[LDA+U, by the generalised Bloch theorem] Co1 Fe1 Ga1 O7 Sc2 [#186]: spin-spiral period from the generalized Bloch theorem = 5 angstrom
[LDA+U, by the generalised Bloch theorem] Fe1 In1 O3 [#160]: spin-spiral period from the generalized Bloch theorem = 10 angstrom
[LDA+U, by the generalised Bloch theorem] Cu1 Fe1 O5 Sc2 [#187]: spin-spiral period from the generalized Bloch theorem = 5 angstrom
[LDA+U, by the generalised Bloch theorem] Fe6In7GaO21 [P63/m]: spin-spiral period from the generalized Bloch theorem = 13 angstrom